First-principles data

r2SCAN with half a core hole gives an O atom (neighbours In at 2.11 Å (which has 5 O), In at 2.12 Å (5 O), In at 2.13 Å (5 O); 2.81 Å from the defect) at an O vacancy (charge 0; the missing O was bonded to 1 In, 1 Ga and 1 Zn; nearest metals Ga at 1.7 Å, Zn at 1.8 Å, In at 2.4 Å, Zn at 3.2 Å and In at 3.4 Å) in InGaZnO4 in the amorphous phase (convolved with a 1 eV broadening function, energies calibrated on the observed peak of ZnO) (remark: such values missed their lab check; a learned potential made the glass) an onset of the O K-edge absorption (where the cross-section reaches 0.25 Mb) of 531.09 eV, a centroid of the O K-edge absorption (over 528 to 548 eV) of 538.30 eV, a peak energy of the O K-edge absorption (1st of 3 peaks) of 532.9 eV, a peak energy of the O K-edge absorption (2nd of 3 peaks) of 539.2 eV and a peak energy of the O K-edge absorption (3rd of 3 peaks) of 543.9 eV.